Calculated properties

LiThNSe in R-3m, +4.5% shear strain between [11-20] and [1-100] / r2SCAN / lowest Γ-point phonon frequency excluding acoustic modes (imaginary reported as negative) 82.77 1/cm